Simulation summary

With HSE06-D3(BJ)//r2SCAN+rVV10, we obtain for the reaction BH3(g) → BH2* + H* (dissociative adsorption; BH2 goes to the Sn atom and H to the Ge atom) at the two atoms of one dimer (bare Ge and bare Sn) on clean Ge(001)-(2×1) surface (surface supercell of 2.56 nm²) (remark: not checked against measurements; the adsorbed state is at another site) an adsorption energy before reaction (negative if bound) of -1.45 eV.
With transition-state theory on r2SCAN+rVV10 (no better than guessing on published processes), we obtain for the initial uptake of Si2Cl6 after the inhibitor (dimethylamino)trimethylsilane (100 Pa; a layer with a one-molecule gap in each cell wherever it stays) on bare W(110) versus amorphous Si3N4 with 4.3 NH2 and 4.3 NH per nm² (precursor at 10 Pa) (remark: this method missed its lab check on sticking probabilities; first steps on ideal surfaces, not a film's selectivity; one patch of a glass that a learned potential made; the slab has a lower form; this approach missed its lab check on selectivity; uptake on W(110) may be too high) a log10 of the uptake rate on W(110) over that on Si3N4 (250 °C) of 1.7, a log10 of the uptake rate on W(110) over that on Si3N4 (400 °C) of 2.7 and a log10 of the uptake rate on W(110) over that on Si3N4 (550 °C) of 3.4.
With r2SCAN meta-GGA, we obtain for a Ga atom (bonded to 4 O; 3.24 Å from the defect) at interstitial H (charge -1; as a hydroxyl; nearest metals In at 2.6 Å, Zn at 2.6 Å, Ga at 3.0 Å, Ga at 3.0 Å and Ga at 3.1 Å) in InGaZnO₄ (amorphous, low density, 5.24 g/cm³) (remark: such values missed their lab check; a learned potential made the glass; metals trap two of the electrons, and in HSE06 such forms are almost never as stable as charge +1) a quadrupole coupling C_Q of ⁷¹Ga of -21.3 MHz and a field-gradient asymmetry η of 0.83.
With CCSD(T)//ωB97X-D3(BJ), we obtain for dissociative electron ionisation of an isolated RhCl₃ molecule into RhCl₂⁺, atomic chlorine and 2 outgoing electrons (remark: not checked against measurements; a ground state's spin is unsure) a thermochemical threshold energy at 0 K of 12.19 eV.
Calculations on the etch step (*Ge)GeCl3 + *Ge-Cl → *Ge-*Ge + GeCl4(g), where the two that stay were already bonded before the step (GeCl4 leaving, with a neighbour's Cl; once the site has reacted with 2 Cl2) on Ge(100)-(2×1), with one Cl on each dimer atom (1.28 nm² cell) with transition-state theory on HSE06-D3(BJ)//r2SCAN+rVV10 (remark: r2SCAN+rVV10 missed its lab check on barriers; includes the strain of a crowded layer) yield a log10 of the rate constant of crossing the barrier in s⁻¹ (25 °C) of 4.8, a log10 of the rate constant of crossing the barrier in s⁻¹ (250 °C) of 8.6 and a log10 of the rate constant of crossing the barrier in s⁻¹ (600 °C) of 10.7.
With r2SCAN ΔSCF on r2SCAN+rVV10 geometries, we obtain for an Al atom (bonded to 2 C and Cl, and to O of the surface) of intact adsorbed AlMe2Cl on clean MgO(100) (surface coverage 0.71 nm⁻²) (remark: its lab check passed, but had no case like this; its calibration, in a metal, may not carry over) a core-level Al 2p3/2 binding energy (from the vacuum level of the adsorbate-free surface, calibrated to one measured line) of 77.61 eV.
With PBE0-D3(BJ)/SMD//B3LYP-D4, we obtain for the aqueous oxidation of the Si-Si bond of Si(SiH3)(SnH3)(OH)-SiH3 (a cluster model of SiGeSn) by peracetic acid (stepwise oxidation mechanism, 3 additional explicit waters, etchant concentration 1 mol/L) (remark: this method missed its lab check) a Gibbs energy of the reactant complex relative to the separated reactants (25 °C) of 15.5 kJ/mol, a Gibbs energy of the first transition state relative to the separated reactants (Si-O forms and 2 H transfers, 25 °C) of 66.9 kJ/mol, a Gibbs energy of the intermediate relative to the separated reactants (adduct, 25 °C) of 63.8 kJ/mol, a Gibbs energy of the second transition state relative to the separated reactants (Si-O forms, Si-Si breaks, O-O breaks and 2 H transfers, 25 °C) of 69.1 kJ/mol and a Gibbs energy of the product complex relative to the separated reactants (25 °C) of -480.6 kJ/mol.
Calculations on a Sb-for-B substitution (Sb_B) in Al₇BN₈ (space group Cm, monoclinic) (chemically ordered alloy) with r2SCAN meta-GGA (remark: this charge state isn't settled) yield a Bader charge of the Sb atom (defect charge -4) of -0.75 e.
Calculations on the gas-phase reaction AlCl3(NH2Me) → AlCl3 + MeNH2 with r2SCAN-D4//PBE0-D3(BJ) (remark: this method missed its lab check) yield a bond dissociation enthalpy at 298 K of 174.4 kJ/mol.
Calculations on the etch step (*O)3Si(OH) + HF(g) + HF(g) → (*O)2SiF(OH) + *OH + HF(g) (HF breaking the Si-O back bond, with a second HF as the proton's relay) on amorphous SiO₂ (4.1 OH/nm²) (starting geometry around one Si atom: Si-O bonds of 1.60, 1.63, 1.64 and 1.64 Å, in a cell of 1.45 nm²) with transition-state theory on HSE06-D3(BJ)//r2SCAN+rVV10 (remark: r2SCAN+rVV10 missed its lab check on barriers; one patch of a glass that a learned potential made; one site of one small amorphous model; the surface is metastable, as it has a lower form) yield a log10 of the rate constant of crossing the barrier in s⁻¹ (from the adsorbed state, 25 °C) of -5.1, a log10 of the rate constant of crossing the barrier in s⁻¹ (from the adsorbed state, 250 °C) of 2.2 and a log10 of the rate constant of crossing the barrier in s⁻¹ (from the adsorbed state, 600 °C) of 6.0.
Calculations on the aqueous cleavage of the Si-Si bond of Si(SiH3)F2-SiH3 (a cluster model of silicon) by HCl (3 further explicit waters, etchant at 1 mol/L, its parts already together, an alternative to the lowest path found, associative path) with LC-ωPBE-D3(BJ)/SMD//B3LYP-D4 (remark: this method missed its lab check; rough, as a constrained structure stands in for a saddle) yield a Gibbs energy barrier at 25 °C (largest rise from the reactants or any minimum reached first) of 133.4 kJ/mol.
With transition-state theory on optB88-vdW//r2SCAN+rVV10, we obtain for the reaction BuNH2 → C4H10N* + H* (by C-H scission; BuNH2 = butylamine) on pristine Cu(111) (cell footprint 0.88 nm², gas pressure set to 10 Pa) (remark: r2SCAN+rVV10 missed its lab check on sticking probabilities) a Arrhenius activation energy of the reaction from the adsorbed state (250 °C) of 1.12 eV, a log10 of the rate constant of the reaction from the adsorbed state in s⁻¹ (250 °C) of 2.7 and a log10 of the reaction probability per collision (250 °C) of -5.2.